{"compound": "Y2AsBi", "space_group": "P4/nmm", "method": "PET-MAD-S 1.6 (machine-learned potential)", "remark": "without LO-TO splitting", "highest-frequency Γ mode without LO–TO splitting [cm⁻¹]": 261}
{"compound": "tetragonal HfNb₂N", "space_group": "P4/nmm, #129", "system": "biaxially strained by +1% in the (001) plane", "method": "HSE06 hybrid DFT", "remark": "without LO-TO splitting", "highest-frequency Γ mode without LO–TO splitting [cm⁻¹]": 555}
{"compound": "8H-silicon carbide", "system": "at 6 GPa", "method": "r2SCAN meta-GGA", "change in cell volume [%]": -2.479}
{"compound": "Ga4BAs5", "space_group": "I-4m2", "method": "DD-r2SCANH", "calculated smallest direct gap [eV]": 1.176}
{"compound": "orthorhombic YScPdZn", "space_group": "Amm2, #38", "method": "PET-OMat-S (machine-learned potential)", "cell volume per atom [Å^3/atom]": 21}
{"compound": "rhombohedral CdSrICl₃", "space_group": "R3m, #160", "method": "DFT (PBEsol)", "lowest ω_opt(Γ) (< 0 if imaginary) [cm⁻¹]": 14.72, "average electronic part of the relative permittivity": 3.420, "isotropically averaged refractive index n(λ → ∞)": 1.849, "optical birefringence (extraordinary minus ordinary)": -0.181}
{"compound": "chalcopyrite CuBS₂", "system": "biaxially strained by +1% in the (110) plane", "method": "r2SCAN meta-GGA", "lowest ω_opt(Γ) (< 0 if imaginary) [cm⁻¹]": 101.5, "average electronic part of the relative permittivity": 7.769, "isotropically averaged refractive index n(λ → ∞)": 2.787}
{"compound": "rhombohedral VW₄", "space_group": "R3̄m, #166", "method": "r2SCAN meta-GGA", "mass per unit volume [g/cm³]": 16.99, "nearest-neighbor distance averaged over all atoms [Å]": 2.698, "unit cell dimension a [Å]": 4.432, "cell length c [Å]": 13.55, "average distance from the W site to its 8 nearest neighbors [Å]": 2.713}